DFT results

La₂NiPt₄Si₃ (P4̄m2, no. 115) by r²SCAN → states at the Fermi level per eV per atom of its element (La 5d) 0.66, states at the Fermi level per eV per atom of its element (La 4f) 0.080, states at the Fermi level per eV per atom of its element (Ni 3d) 1.70, states at the Fermi level per eV per atom of its element (Pt 5d) 0.38, states at the Fermi level per eV per atom of its element (Si 3p) 0.47
La₃IrAg (Pnma, no. 62) by r²SCAN → field gradient Vzz (Ag) 4.70 ×10²¹ V/m², field gradient's asymmetry (Ag) 0.20
YNi₄Zn₂ (I4/mmm, no. 139) by r²SCAN → plasma frequency 4.20 eV, rms Fermi velocity 3.80 ×10⁵ m/s, resistivity times mean free path 11.0 ×10⁻¹⁶ Ω m², lowest plasma frequency 3.27 eV, highest plasma frequency 4.59 eV, resistivity times mean free path along best axis 9.36 ×10⁻¹⁶ Ω m²
Sc₂ZrRu₅Si₂ (P4/mbm, no. 127) by r²SCAN → plasma frequency 3.57 eV, rms Fermi velocity 3.45 ×10⁵ m/s, resistivity times mean free path 14.4 ×10⁻¹⁶ Ω m², lowest plasma frequency 3.21 eV, highest plasma frequency 4.20 eV, resistivity times mean free path along best axis 10.8 ×10⁻¹⁶ Ω m²
RbK₂MoS₄ (C2, no. 5) by r²SCAN+rVV10 → magnetisation 0.050 T, spin polarisation at Fermi level 100 %
Cs₃Rb₂ReO₆ (C2/m, no. 12) by r²SCAN → mean Bader charge (Cs) 0.83 e, mean Bader charge (Rb) 0.84 e, mean Bader charge (Re) 3.07 e, mean Bader charge (O) -1.21 e
SrNiPN (P4/nmm, no. 129) by r²SCAN → resistivity times mean free path along worst axis 69.3 ×10⁻¹⁶ Ω m²
Cs₂KCo(CN)₆ (P2₁/c, no. 14) by r²SCAN → electron density of states mass 22 m_e, effective density of conduction states at 300 K 2.5e+21 per cm³, distance to the next conduction band 0.00 eV, hole mass 46 m_e, hole density of states mass 26 m_e, effective density of valence states at 300 K 3.3e+21 per cm³
C₆H₁₇Cl₂N₃O₅Pt (P1̄, no. 2) by r²SCAN+rVV10 → mean Bader basin volume (N) 11.9 Å³, mean Bader basin volume (H) 5.0 Å³, mean Bader basin volume (Pt) 13.3 Å³, mean Bader basin volume (C) 7.7 Å³, mean Bader basin volume (O) 15.6 Å³, mean Bader basin volume (Cl) 30.8 Å³
SrCu3Zn2 (Cmcm) by r²SCAN (remark: metallic, and in good metals electrons carry most of the heat) → bulk over shear modulus 2.60, longitudinal sound speed 4.08 km/s, transverse sound speed 2.06 km/s, mean sound speed 2.31 km/s, Debye temperature 265 K, minimum lattice thermal conductivity 0.68 W/(m K)
Ti₃V₃Ir₂ (Pmm2, no. 25), recoil-free γ-ray resonance absorption by iridium-193 by r²SCAN → mean isomer shift against Ir metal 2.22 mm/s
WAlGe (I4mm, no. 107) by r²SCAN → interband ε2 (0.5 eV) 2.8, interband ε2 (0.75 eV) 17, interband ε2 (1 eV) 29, interband ε2 (1.25 eV) 22, interband ε2 (1.5 eV) 16, interband ε2 (2 eV) 10
CsLi₂Cl₃ (Pbcn, no. 60) by r²SCAN+rVV10 → hole mass (along b) 1.1 m_e, hole mass (along c) 5.1 m_e, hole mass (along a) 45 m_e
SrRh2PdGa4 (R-3m) by r²SCAN → reflectance (450 nm) 44 %, reflectance (550 nm) 53 %, reflectance (633 nm) 60 %, reflectance (650 nm) 59 %
Sr2CuZn3 (Fmmm) by r²SCAN → plasma frequency 5.18 eV, rms Fermi velocity 6.24 ×10⁵ m/s, resistivity times mean free path 12.6 ×10⁻¹⁶ Ω m², lowest plasma frequency 4.16 eV, highest plasma frequency 5.66 eV, resistivity times mean free path along best axis 11.0 ×10⁻¹⁶ Ω m²
Ir₄CuAl₅ (P4/mmm, no. 123) by r²SCAN → mean Bader charge (Ir) -2.39 e, mean Bader charge (Cu) -1.27 e, mean Bader charge (Al) 2.17 e
La₅Mg₂Ru₃ (I2₁3, no. 199) by r²SCAN (remark: metallic, and in good metals electrons carry most of the heat) → transverse sound speed 1.37 km/s, mean sound speed 1.55 km/s, Debye temperature 157 K, minimum lattice thermal conductivity 0.39 W/(m K)
C₁₆H₁₆N₂O (P2₁, no. 4) by r²SCAN+rVV10 → mean Bader basin volume (C) 10.4 Å³, mean Bader basin volume (H) 6.2 Å³, mean Bader basin volume (O) 17.0 Å³, mean Bader basin volume (N) 16.6 Å³
Cu2HfSe3 (C2/m) by HSE06 → computed least direct gap 1.48 eV, computed band gap with spin-orbit coupling 1.21 eV, computed least direct gap with spin-orbit coupling 1.46 eV
Ca₂Ru₂O₇ (Ima2, no. 46) by r²SCAN → gap slope with pressure -1.4 meV/GPa, computed gap slope with log volume 0.21 eV, computed least direct gap slope with log volume 0.19 eV, log moment slope with log volume 0.05, hydrostatic bulk modulus 156 GPa
PbCrTcO₆ (P312, no. 149) by r²SCAN → net moment 0.3 μB per atom
Y₂Sc₂BCl₅ (C2/m, no. 12) by r²SCAN → unscreened plasma energy of free electrons 2.14 eV, least unscreened plasma energy over polarisations 0.83 eV, lowest plasmon 1.32 eV, width of clear window above plasmon 0.00 eV, sunlight absorbed by an opaque piece 71 %, daylight through a 10 nm film 55 %
SiNCl (Pca2₁, no. 29) by r²SCAN+rVV10 → bulk modulus 38 GPa
dicalcium ruthenate (Ca₂RuO₄) (Pbca, no. 61) by HSE06 → computed least direct gap 2.09 eV